First-principles data

Compound	System	Theory	Remark	Result
gaseous Fe(C6H6)	name: (benzene)iron	B2GP-PLYP-D3(BJ)//ωB97X-D3(BJ)	not checked against measurements	IE_v 5.82 eV; vertical electron affinity EA_v 0.10 eV
gaseous As(OMe)	name: methoxoarsenic	CCSD(T)//ωB97X-D3(BJ)	not checked against measurements	IE_v 8.22 eV; IP_ad 7.99 eV; vertical electron affinity EA_v 0.74 eV; EA (adiabatic) 0.87 eV; anion VDE 0.92 eV
gaseous MgHEt	name: ethylhydridomagnesium	ωB97M-V//ωB97X-D3(BJ)	not checked against measurements	IE_v 8.64 eV; IP_ad 8.00 eV
gaseous RuH(PF3)2	name: hydridobis(trifluorophosphine)ruthenium	r2SCAN-D4//ωB97X-D3(BJ)	not checked against measurements	IE_v 7.69 eV; IP_ad 7.11 eV; vertical electron affinity EA_v 1.35 eV; EA (adiabatic) 2.18 eV; anion VDE 2.80 eV
gaseous Si5H12	name: neopentasilane	B2GP-PLYP-D3(BJ)//ωB97X-D3(BJ)	-	IE_v 9.71 eV; IP_ad 8.79 eV
gaseous CH3CO	name: acetyl radical	r2SCAN-D4//ωB97X-D3(BJ)	not checked against measurements	IE_v 8.56 eV; anion VDE 0.55 eV
gaseous Ti(tBu)Cl3	name: (tert-butyl)trichlorotitanium	ωB97M-V//ωB97X-D3(BJ)	not checked against measurements	IE_v 9.28 eV; vertical electron affinity EA_v 1.81 eV; EA (adiabatic) 2.38 eV; anion VDE 2.75 eV
gaseous VO(NH2)	name: amidooxovanadium	PBE0-D3(BJ)//ωB97X-D3(BJ)	not checked against measurements	IE_v 7.97 eV; IP_ad 7.44 eV; vertical electron affinity EA_v 1.21 eV; EA (adiabatic) 1.30 eV; anion VDE 1.37 eV
gaseous Al(vinyl)	name: vinylaluminium	B2GP-PLYP-D3(BJ)//ωB97X-D3(BJ)	not checked against measurements	IE_v 7.85 eV; IP_ad 7.73 eV
gaseous CHClBr	name: bromochloromethyl radical	PBE0-D3(BJ)//ωB97X-D3(BJ)	not checked against measurements	IE_v 8.51 eV; vertical electron affinity EA_v 0.38 eV; EA (adiabatic) 1.36 eV; anion VDE 2.46 eV
gaseous MoCpCl(CO)3	name: tricarbonylchloro(cyclopentadienyl)molybdenum	PBE0-D3(BJ)//ωB97X-D3(BJ)	not checked against measurements	IE_v 7.93 eV; IP_ad 7.50 eV; vertical electron affinity EA_v 0.80 eV; EA (adiabatic) 1.65 eV; anion VDE 2.30 eV
gaseous SnCl(NH2)2	name: diamidochlorotin	ωB97M-V//ωB97X-D3(BJ)	not checked against measurements	IE_v 8.20 eV; IP_ad 7.27 eV; vertical electron affinity EA_v 1.92 eV; EA (adiabatic) 2.78 eV; anion VDE 3.53 eV